PBE+D3(BJ) predicts that SnZn2GeO6 (space group No. 146) (remark: doubtful: it includes the strain energy of another functional's geometry) has an excess enthalpy over a mechanical mixture of R-3 ZnGeO3 and R-3 ZnSnO3 of 10.49 meV atom⁻¹.
DFT (PBEsol) predicts that the (001) facet of Nb2Ta (space group No. 69) (21.1 Å film) (remark: doubtful: it includes the strain energy of another functional's geometry) has a specific surface energy of 2.27 J/m².